Calculated properties

Hf_Si in the vicinity of the HfO2/Si(001) interface, 1.3 Å into the Si from interface 2, the lower (001) face of Si against HfO2, at a site bonded to 4 Si
functional: TASK
remark: one site in one model; one charge is only metastable; includes a wider rearrangement of the stack
(0/-1) charge transition level above the Si VBM: 1.20 eV
(0/-2) charge transition level above the Si VBM: 1.07 eV

TiSi2 (#63), free-standing [100] NW (diameter 0.45 nm), 4 atoms per repeat, as TiSi3
functional: PBEsol on rescaled r2SCAN geometries
remark: not checked against measurements; partly reconstructed from the ideal cut
energy per atom relative to the bulk crystal at 0 K (excess atoms referenced to diamond-structure Si): 1.779 eV/atom
nominal-area surface energy γ (0 K, excess atoms at the chemical potential of bulk Si in the diamond structure): 2.30 J/m²

gas-phase protolysis Ni(CH2CHCH2)2 + CH3C(O)OH → Ni(CH2CHCH2)(CH3C(O)O) + CH3CHCH2
functional: ωB97X-D3(BJ)
new Ni–O bond length in the first product: 1.96 Å
first-product Mayer bond order for the newly created Ni–O bond: 1.03
partial atomic charge (Hirshfeld) on Ni in product 1: 0.18 e
interatomic distance R(H-C) of the newly created bond in the second product: 1.10 Å
BO_Mayer(H–C) of the new bond in product 2: 0.96

SiO2(101) (α-cristobalite, 4.9 single silanols/nm²), reaction O-H* + SiH2(NMe2)2 → O-SiH2(NMe2)* + HNMe2 (first ligand exchange), 1.63 nm² cell
functional: HSE06-D3(BJ)//r2SCAN+rVV10
remark: r2SCAN+rVV10 missed its lab check on barriers; other bonds change too; the saddle may be that of another motion
barrier height above an intermediate: 0.58 eV
relative energy of the TS (separated reactants = 0): -0.61 eV
reverse barrier, transition-state energy minus that of an intermediate: 1.31 eV
maximum rise in energy from any state to a later one on the full reaction and desorption profile: 1.00 eV

layered hexagonal AlN co-doped with 8.33 cat% Mg and 8.33 cat% Zr, held flat, clamped to the wurtzite phase's (0001) plane at +1% biaxial strain, one quasi-random Al40Mg4Zr4N48 cell
functional: r2SCAN+rVV10
average AIM (Bader) charge of Al: 2.52 e
average AIM (Bader) charge of Mg: 1.70 e
average AIM (Bader) charge of Zr: 2.29 e
average AIM (Bader) charge of N: -2.43 e

zinc-blende GaP (#216), phosphorus antisite on the gallium site, net spin 0 μB at charge 0 and 1 μB at charge -1
functional: HISS
remark: such values missed their lab check
vertical photoionisation energy for electron release from charge state -1: 0.64 eV
vertical emission energy for radiative hole capture at charge state -1: 1.91 eV

α-Ge, substitutional rhodium atom, in its lowest form at each charge
functional: DFT-HSE06
diagonal component of the isotropic elastic dipole tensor, P_11 = P_22 = P_33 (charge state +1, E_F at VBM, positive for lattice expansion): -1.8 eV

bare Al(111), ordered monolayer of the alcohol C8H18O (R-OH → RO* + ½ H2, R = octyl), 3.63 molecules per nm², 1 per cell
functional: r2SCAN+rVV10 on rev-vdW-DF2 geometries
remark: not checked against measurements; a thicker slab binds a little more weakly
grafting energy per molecule from the vapour onto the ungrafted surface (favourable when negative): -1.73 eV

O vacancy with added 2 H near the interface of La-doped HfO2/SiO2 on Si(001), 0.2 Å into the amorphous HfO2 from interface 2, the first interface of SiO2 with HfO2
functional: DFT-HSE06
remark: one site in one model; includes a wider rearrangement of the stack; a lower structure may be missing; not checked against measurements
passivation reaction energy referenced to molecular H2 (E_F at Si mid-gap, negative = exothermic): 0.35 eV

gaseous SiH3(SH), name: (sulfanyl)silane
functional: binary-encounter-Bethe (BEB) theory on G0W0 levels//ωB97X-D3(BJ)
remark: not checked against measurements
electron energy at the ionization cross section maximum: 60 eV

H2O2* → 2 OH* on Mo(110)
functional: harmonic transition-state theory on RPBE//rev-vdW-DF2
remark: no saddle, as the path falls straight to the products; a reactant or product has no intact minimum
log10 of the reverse rate constant in s⁻¹ at 300 °C, per site at unit coverages: -27.7

perovskite BaTiO3 with 2 Bi for Ba and 2 Sc for Ti in 8 formula units, one quasi-random cell, stress-free, space group Cm, pseudocubic axes a ≤ b ≤ c
functional: DFT (LDA)
remark: the same calculation in r2SCAN+rVV10 missed its lab check; the cell is polar, so this may be a frozen ferroelectric's response
soft-mode frequency (E ∥ a): 58 cm-1
wavenumber of the soft transverse optical phonon polarised along b: 58 cm-1
soft-mode frequency (E ∥ c): 58 cm-1
Δε_soft/ε_ion along a: 0.24
proportion of the ionic dielectric response along b arising from the soft phonon: 0.24
soft-mode share of the c-axis lattice permittivity: 0.14

carbon-doped oxide (SiCOH) with one CH3 per Si (amorphous Si22C22O33H66 model), reaction Si-CH3 + H2S → Si-SH + CH4 of one molecule with one Si-CH3 bond, at one 1.84 Å bond picked as typical, with the attacked Si bonded to O at 1.62, O at 1.63, O at 1.63 and C at 1.84 Å, and the leaving C to 3 H and 1 Si at angles of 111°, 111° and 111° to the bond, before the molecule comes
functional: r2SCAN+rVV10
remark: the glass is a bond-switching model
Bader atomic charge Q of the attacked silicon centre: 3.16 e
Bader charge on the leaving C atom: -0.74 e

hydrogenated amorphous silicon carbide (a-SiC:H, 42 at.% H, Si40C44H60 cell), reaction Si-C + CH3OH → Si-OCH3 + H-C of one molecule with one Si-C bond, at one 1.89 Å bond picked for a low product, with the attacked Si bonded to 4 C, and the leaving C to 1 H and 3 Si at angles of 84°, 113° and 116° to the bond
functional: PBE0-D3(BJ) on r2SCAN+rVV10 geometries
remark: not checked against measurements; the glass is a bond-switching model
pre-reactive complex energy relative to the separated reactants (free molecule and empty glass): -0.03 eV

reaction NH2OH + SiH2(OH)(AsH2) → SiH2(OH)(ONH2) + AsH3 in aqueous solution, undissociated molecules at 1 mol/L in pure water, no explicit solvent
functional: r2SCAN-D4/SMD//B3LYP-D4
remark: checked against only a few measurements
reaction free energy at 25 °C: -67.8 kJ mol⁻¹

pristine RuAl (110) facet, surface Ru atom (bonded to 6 Al and 4 Ru, and to 2 C and Co of the adsorbate; 0.2 Å above the adsorbate-free surface's top heavy atom; one of 2 alike) beside intact adsorbed CoCp2, coverage 1.00 per nm²
functional: PBEsol ΔSCF on r2SCAN+rVV10 geometries
remark: its lab check passed, but had no case like this; partly dissociated, with a bond stretched by over 18%; may be in another magnetic state; its calibration, in a metal, may not carry over; at best metastable, as a reacted form is lower
binding energy of the Ru 3d5/2 photoemission line (zero at the Fermi level, calibrated using one measured line): 279.03 eV